Calculations on a two-dimensional crystal of GeSSe with GGA-PBEsol yield an a-axis lattice constant of 3.483 Å and a vertical distance between the top and bottom atoms of 2.895 Å.

With PBE+D3(BJ), we obtain for Pt3S2Se4 [C2/m] (remark: doubtful) an electronic DOS in a window of about ±0.2 eV centered on the Fermi energy of 0.178 states/eV per atom.

Calculations on the neutral C interstitial (C_{i}) in Hf3N6Ti2Zr [P2/m] (24-atom host supercell) with revPBE yield an electronic DOS in a window of about ±0.4 eV centered on the Fermi energy of 0.320 states/eV per atom.

Calculations on the (100) face of MoW [Cmmm] (11.1 Å slab) with EAM (force field) yield a specific surface energy of 2.8 J/m^2.

Calculations on wurtzite-derived zinc silicon nitride with PET-MAD-S 1.6 (machine-learned potential) yield a ΔE_f of -1.0 eV atom⁻¹.

Calculations on Al2GaInN4 [P4mm] with GGA-PBE yield an a-axis lattice constant of 2.926 Å, a c-axis lattice parameter of 9.962 Å, a ρ of 5.735 g/cm³, an avg. NN distance r_NN of 1.990 Å and an avg. distance from In to its 6 NNs of 2.318 Å.

With r2SCAN meta-GGA, we obtain for an Al-for-Ge substitution (Al_{Ge}) (site 2 of 3) in Ge3Si5W4 [Amm2] (substituted fraction x = 1/6) an electronic DOS in a window of about ±0.4 eV centered on the Fermi energy of 0.191 states/eV per atom.

Calculations on a neutral Li interstitial in WSTe [P-3m1] (under -2.25% of biaxial strain in the (0001) plane (on the ordered crystal's own axes), 24-atom cell, from the pure elements) with PBE+D3(BJ) yield a formation enthalpy of -1.1 eV.

With r2SCAN meta-GGA, we obtain for Ca3MgSe4 [Pm-3m] a ΔE_f of -2.1 eV atom⁻¹.

Calculations on NbP2Ta [Pc] with HSE03 yield a calculated VBM–CBM gap of 0.0 eV.

Calculations on IrNiPt2Si4 [Pm] with r2SCAN meta-GGA yield an electronic DOS in a window of about ±0.4 eV centered on the Fermi energy of 0.249 states/eV per atom.

Calculations on a neutral Nb vacancy in NbMoSSe3 [P3m1] (24-atom cell) with GFN1-xTB (tight binding) (remark: doubtful: it relaxed to a cell whose proportions differ from the given one's by over 8%) yield an electronic DOS in a window of about ±0.4 eV centered on the Fermi energy of 0.597 states/eV per atom.

Calculations on a Si-for-Sb substitution (Si_{Sb}) in BiNb6Sb [Pm-3] (substituted fraction x = 1/4) with r2SCAN meta-GGA yield a substitution energy E_sub of 0.0 eV.

With HSE06@PBE, we obtain for the (10-10) face of wurtzite GeSi [P63mc] (hydrogen-terminated film, 16.9 Å thick) a calculated VBM–CBM gap of 1.3 eV. When Si0.5Ge0.5 (alloy, amorphous) is measured, the optical gap is 1.43 eV (film, hydrogenated a-Si,Ge:H, about 50 at.% Ge, magnetron sputtered, Tauc plot).

With HSE03, we obtain for a sheet of MoAsF [R3m] (1 layer) a calculated VBM–CBM gap of 1.7 eV.

Calculations on Ge2N2O [Cmc21] with HSE06 hybrid DFT yield a calculated VBM–CBM gap of 4.4 eV.